Simulation summary

* a-InGaZnO4 model prepared by cooling at 3 K/ps, O atom (bonded to 2 In and 1 Ga; to 2 In, 1 Ga and 1 Zn without the defect; 3.00 Å from the defect) at interstitial H (charge -1; as a hydroxyl; nearest metals Ga at 2.6 Å, Ga at 2.6 Å, Zn at 3.1 Å, Zn at 3.1 Å and Zn at 3.2 Å): LAK on r2SCAN geometries (remark: such values missed their lab check; a learned potential made the glass; metals trap two of the electrons, and in HSE06 such forms are almost never as stable as charge +1; includes a lasting rearrangement of the glass) quadrupole coupling C_Q of ¹⁷O 5.03 MHz
* am-Ga2O3, O atom (bonded to 4 Ga; 3.41 Å from the defect) at an O vacancy (charge +2; the missing O was bonded to 3 Ga; nearest metals Ga at 1.7 Å, Ga at 2.0 Å, Ga at 2.0 Å, Ga at 3.0 Å and Ga at 3.5 Å): LAK on r2SCAN geometries (remark: such values missed their lab check; a learned potential made the glass; includes a lasting rearrangement of the glass) quadrupole coupling C_Q of ¹⁷O -1.70 MHz